First-principles data

Compound; Case; Theory; Mean bond length from Mn to the ligand's carboxyl O [Å]; Mean bond length from Mn to water [Å]; Number of hydrogen bonds donated to the outer waters; Number of hydrogen bonds accepted from the outer waters
[Mn(C2O4)2(H2O)2]²⁻ in aqueous solution; "octahedral, sextet, ligand bound by 4 carboxyl O; ligand, in any protonation state: oxalate"; B3LYP-D4/C-PCM with 12 explicit outer waters; 2.195; 2.223; 4; 10